Simulation summary

Calculations on monoclinic Pt3Se4Te2 [C2/m] with MACE-MPA-0 (machine-learned potential) (remark: without LO-TO splitting) yield a highest zone-center phonon of 196 cm⁻¹. Calculations on orthorhombic Zr2PtNi [Amm2] with PET-OMat-S (machine-learned potential) (remark: without LO-TO splitting) yield a highest zone-center phonon of 186 cm⁻¹. With r2SCAN, we obtain for Al3PAs2 [P3m1] (remark: without LO-TO splitting) a highest zone-center phonon of 434 cm⁻¹. With PBEsol, we obtain for CdMnSeTe [R3m] (remark: not the ground state; without LO-TO splitting) a highest zone-center phonon of 190 cm⁻¹. Calculations on orthorhombic CoNiB2 [Amm2] with PBEsol (remark: without LO-TO splitting) yield a highest zone-center phonon of 759 cm⁻¹. Calculations on Fe5Co2 [C2/m] with PET-OMat-S (machine-learned potential) (remark: without LO-TO splitting) yield a highest zone-center phonon of 301 cm⁻¹. Calculations on hexagonal AgTiGe [P-62m] with PET-OMat-S (machine-learned potential) (remark: without LO-TO splitting) yield a highest zone-center phonon of 226 cm⁻¹. With PET-OMAD-S (machine-learned potential), we obtain for Pt2STe [P21/m] (remark: without LO-TO splitting) a highest zone-center phonon of 331 cm⁻¹. Calculations on rhombohedral ScHgGaO4 [R3m] with SevenNet-0 (machine-learned potential) (remark: without LO-TO splitting) yield a highest zone-center phonon of 600 cm⁻¹. Calculations on trigonal Ba2CaF6 [P-3m1] with PBEsol (remark: without LO-TO splitting) yield a highest zone-center phonon of 376 cm⁻¹. With MACE-MPA-0 (machine-learned potential), we obtain for trigonal NiAgCu2 [P-3m1] (remark: without LO-TO splitting) a highest zone-center phonon of 244 cm⁻¹. With PBE+D3(BJ), we obtain for SnPtS4 [P2/m] (remark: without LO-TO splitting) a highest zone-center phonon of 332 cm⁻¹. Calculations on trigonal MgZn5O6 [P31m] with rigid-ion Morse (force field) (remark: without LO-TO splitting) yield a highest zone-center phonon of 653 cm⁻¹. With PBE, we obtain for rhombohedral PbSnTe3 [R3m] (remark: without LO-TO splitting) a highest zone-center phonon of 151 cm⁻¹. With PBEsol, we obtain for rhombohedral CaInAlO4 [R3m] (remark: without LO-TO splitting) a highest zone-center phonon of 705 cm⁻¹. Calculations on InGaS2 [R3m] with PBE+D3(BJ) (remark: without LO-TO splitting) yield a highest zone-center phonon of 323 cm⁻¹. With MACE-MPA-0 (machine-learned potential), we obtain for trigonal cadmium germanium nitride (CdGeN2) [P3m1] (remark: without LO-TO splitting) a highest zone-center phonon of 738 cm⁻¹. Calculations on hexagonal Ti2PBr [P-6m2] with PBE (remark: without LO-TO splitting) yield a highest zone-center phonon of 364 cm⁻¹. With SevenNet-0 (machine-learned potential), we obtain for tetragonal NiCuAl2 [P4/mmm] (remark: doubtful: it relaxed to a cell whose proportions differ from the given one's by over 8%; without LO-TO splitting) a highest zone-center phonon of 303 cm⁻¹. With MACE-MPA-0 (machine-learned potential), we obtain for orthorhombic CoPt2Ni [Pmmm] (remark: without LO-TO splitting) a highest zone-center phonon of 206 cm⁻¹. With PBEsol, we obtain for monoclinic InGa2P2As [Cm] (remark: without LO-TO splitting) a highest zone-center phonon of 364 cm⁻¹. With PBE, we obtain for rhombohedral AuInSeTe [R3m] (remark: without LO-TO splitting) a highest zone-center phonon of 154 cm⁻¹. With PET-OMAD-S (machine-learned potential), we obtain for VGe2Sb [R3m] (remark: without LO-TO splitting) a highest zone-center phonon of 260 cm⁻¹. With PET-MAD-S 1.6 (machine-learned potential), we obtain for trigonal Au3AgIn [P3m1] (remark: without LO-TO splitting) a highest zone-center phonon of 146 cm⁻¹.